[B3LYP] ordered Hf0.25Zr0.25Ti0.5O2 in #21, (001) in-plane biaxial strain of +1.5%, no out-of-plane cell relaxation: computed lowest direct bandgap = 4.002 eV
[PBEsol] Ge3Si3N8 in R3, -1.6% biaxial strain in the (10-10) plane (remark: doubtful): mh* (harmonic average over directions) = 1.383 m₀, energy relative to the unstrained structure = 7.635 meV per atom
[PBE] magnesium zinc bismuth sulfide MgZn3Bi2S in #123: lowest optical phonon frequency at Γ (imaginary shown as negative) = -141.9 cm^-1
[MACE-MPA-0 (machine-learned potential)] yttrium borate in #221: lowest optical phonon frequency at Γ (imaginary shown as negative) = -654.1 cm^-1